Compound; Symmetry; Case; Functional; Remark; Result
Ge1 Pb2 Pd3; R-3m; -; DFT-PBE; -; cell volume per atom 19.7 A^3/atom
ordered Sc0.75Al0.25N; Cmmm; +1.6% biaxial strain parallel to (001); HSEsol; -; computed electronic band gap 1.26 eV
trigonal tellurium; P3121; -; DFT-PBEsol; -; energy relative to the P3221 phase 0.00 meV/atom
ordered In0.5Ga0.5S; P-6m2; -; PBE+D3(BJ); -; lowest q = 0 optical phonon frequency ν_opt (minus sign if imaginary) 17.97 cm⁻¹
ordered Ge0.25Si0.75; Imm2; +1.5% biaxial strain parallel to (010); DFT (LDA); -; "strain energy 6.058 meV/atom; direction-averaged in-plane stress σip (positive for tension) 3.146 GPa"
hexagonal close-packed nickel; -; -; EAM (force field); without LO-TO splitting; top zone-centre optical mode 321 cm⁻¹
Hf1 Mo1 Si4 Ti2; Pmm2; -; MACE-MPA-0 (machine-learned potential); -; formation energy -0.43 eV per atom
ordered Sn0.5Ge0.5O2; Cmmm; +1.5% uniaxial strain parallel to [010]; DFT-PBE; -; "longest O–neighbour distance in the first coordination sphere 2.144 Å; average Poisson strain -0.103 %"